Computed values

RuZnSb$_{6}$ (C2/m); r²SCAN+rVV10; magnitude of the Zn quadrupole coupling constant: 2.73 MHz; highest NQR transition frequency for Zn: 0.787 MHz
Ti$_{5}$CuBi$_{3}$ (P6$_{3}$/mcm); r²SCAN; magnitude of the Bi quadrupole coupling constant: 155 MHz; highest NQR transition frequency for Bi: 25.1 MHz
C$_{5}$H$_{5}$CuN$_{6}$O (P2$_{1}$/c); r²SCAN+rVV10; magnitude of the O quadrupole coupling constant: 8.52 MHz; highest NQR transition frequency for O: 2.46 MHz
Bi$_{2}$AsS (R$\bar{3}$m); r²SCAN+rVV10; magnitude of the As quadrupole coupling constant: 42.1 MHz; highest NQR transition frequency for As: 21.1 MHz; electric field gradient V$_{zz}$ at S: 2.97 ×10²¹ V/m²; quadrupole asymmetry parameter for sulfur: 0.00; magnitude of the S quadrupole coupling constant: 4.98 MHz; highest NQR transition frequency for S: 2.49 MHz
MgAlB$_{4}$ (Pbam); r²SCAN; magnitude of the Al quadrupole coupling constant: 1.86 MHz; highest NQR transition frequency for Al: 0.539 MHz
Na2NpTi2S6 (C2/m); r²SCAN; magnitude of the Ti quadrupole coupling constant: 21.0 MHz; highest NQR transition frequency for Ti: 4.51 MHz
SrMn$_{2}$Sb$_{2}$ (P$\bar{3}$m1); r²SCAN+rVV10; magnitude of the Mn quadrupole coupling constant: 8.66 MHz; highest NQR transition frequency for Mn: 2.60 MHz; electric field gradient V$_{zz}$ at Sb: -1.67 ×10²¹ V/m²; quadrupole asymmetry parameter for antimony: 0.00; magnitude of the Sb quadrupole coupling constant: 21.9 MHz; highest NQR transition frequency for Sb: 6.57 MHz
Ba$_{4}$NbAs$_{4}$ (P4$_{2}$/nmc); r²SCAN+rVV10; magnitude of the Nb quadrupole coupling constant: 6.79 MHz; highest NQR transition frequency for Nb: 1.13 MHz; electric field gradient V$_{zz}$ at As: -4.47 ×10²¹ V/m²; quadrupole asymmetry parameter for arsenic: 0.70; magnitude of the As quadrupole coupling constant: 33.6 MHz; highest NQR transition frequency for As: 18.1 MHz
Zr$_{3}$CoNi (C2/m); r²SCAN; magnitude of the Ni quadrupole coupling constant: 8.51 MHz; highest NQR transition frequency for Ni: 4.27 MHz
ordered Na$_{0.5}$Li$_{0.5}$InI$_{2}$ (P2/m); r²SCAN+rVV10; magnitude of the Li quadrupole coupling constant: 0.0071 MHz; highest NQR transition frequency for Li: 0.0036 MHz
Ti$_{3}$Ni$_{2}$Ga$_{3}$ (P$\bar{6}$2m); r²SCAN; magnitude of the Ni quadrupole coupling constant: 5.59 MHz; highest NQR transition frequency for Ni: 2.79 MHz; electric field gradient V$_{zz}$ at Ga: -5.79 ×10²¹ V/m²; quadrupole asymmetry parameter for gallium: 0.57; magnitude of the Ga quadrupole coupling constant: 23.9 MHz; highest NQR transition frequency for Ga: 12.6 MHz
CaZn$_{3}$Al$_{4}$ (P4/mmm); r²SCAN; magnitude of the Al quadrupole coupling constant: 0.884 MHz; highest NQR transition frequency for Al: 0.253 MHz
C$_{4}$H$_{4}$ON$_{2}$S (P$\bar{1}$); r²SCAN+rVV10; magnitude of the S quadrupole coupling constant: 35.3 MHz; highest NQR transition frequency for S: 18.7 MHz
NbPtGe (Pnma); r²SCAN; magnitude of the Ge quadrupole coupling constant: 11.2 MHz; highest NQR transition frequency for Ge: 1.85 MHz
CaGaAl (P4/nmm); r²SCAN; magnitude of the Ga quadrupole coupling constant: 0.863 MHz; highest NQR transition frequency for Ga: 0.431 MHz; electric field gradient V$_{zz}$ at Al: -1.38 ×10²¹ V/m²; quadrupole asymmetry parameter for aluminum: 0.00; magnitude of the Al quadrupole coupling constant: 4.88 MHz; highest NQR transition frequency for Al: 1.46 MHz
CsRb$_{2}$Ca$_{2}$Cl$_{7}$ (I4/mmm); r²SCAN+rVV10; magnitude of the Rb quadrupole coupling constant: 8.13 MHz; highest NQR transition frequency for Rb: 4.07 MHz; electric field gradient V$_{zz}$ at Ca: -0.36 ×10²¹ V/m²; quadrupole asymmetry parameter for calcium: 0.00; magnitude of the Ca quadrupole coupling constant: 0.352 MHz; highest NQR transition frequency for Ca: 0.075 MHz
CaHfRuO$_{6}$ (P$\bar{3}$1c); r²SCAN; magnitude of the Hf quadrupole coupling constant: 1014 MHz; highest NQR transition frequency for Hf: 217 MHz; electric field gradient V$_{zz}$ at Ru: 3.28 ×10²¹ V/m²; quadrupole asymmetry parameter for ruthenium: 0.00; magnitude of the Ru quadrupole coupling constant: 36.5 MHz; highest NQR transition frequency for Ru: 11.0 MHz
CsRb2MgF5 (Immm); r²SCAN; magnitude of the Rb quadrupole coupling constant: 17.0 MHz; highest NQR transition frequency for Rb: 8.54 MHz; electric field gradient V$_{zz}$ at Mg: 0.57 ×10²¹ V/m²; quadrupole asymmetry parameter for magnesium: 0.45; magnitude of the Mg quadrupole coupling constant: 2.75 MHz; highest NQR transition frequency for Mg: 0.796 MHz
Hf2TaAl (P4/mmm); r²SCAN; magnitude of the Ta quadrupole coupling constant: 1597 MHz; highest NQR transition frequency for Ta: 342 MHz; electric field gradient V$_{zz}$ at Al: -0.90 ×10²¹ V/m²; quadrupole asymmetry parameter for aluminum: 0.00; magnitude of the Al quadrupole coupling constant: 3.19 MHz; highest NQR transition frequency for Al: 0.958 MHz
Ni$_{2}$AuIn (P4/mmm); r²SCAN; magnitude of the In quadrupole coupling constant: 21.8 MHz; highest NQR transition frequency for In: 3.63 MHz
SrMgAlSn$_{2}$ (I$\bar{4}$m2); r²SCAN; magnitude of the Mg quadrupole coupling constant: 0.888 MHz; highest NQR transition frequency for Mg: 0.266 MHz; electric field gradient V$_{zz}$ at Al: 0.75 ×10²¹ V/m²; quadrupole asymmetry parameter for aluminum: 0.00; magnitude of the Al quadrupole coupling constant: 2.64 MHz; highest NQR transition frequency for Al: 0.792 MHz
Mo$_{2}$Ni (I4/mmm); r²SCAN; magnitude of the Ni quadrupole coupling constant: 6.29 MHz; highest NQR transition frequency for Ni: 3.15 MHz
ordered Ba$_{0.5}$Ca$_{0.5}$Pd$_{5}$ (Pmmm); r²SCAN; magnitude of the Ca quadrupole coupling constant: 2.66 MHz; highest NQR transition frequency for Ca: 0.570 MHz
Ca$_{2}$Rh$_{5}$Ga$_{2}$Ge (P4/mbm); r²SCAN; magnitude of the Ga quadrupole coupling constant: 4.16 MHz; highest NQR transition frequency for Ga: 2.09 MHz; electric field gradient V$_{zz}$ at Ge: 7.20 ×10²¹ V/m²; quadrupole asymmetry parameter for germanium: 0.00; magnitude of the Ge quadrupole coupling constant: 34.1 MHz; highest NQR transition frequency for Ge: 5.69 MHz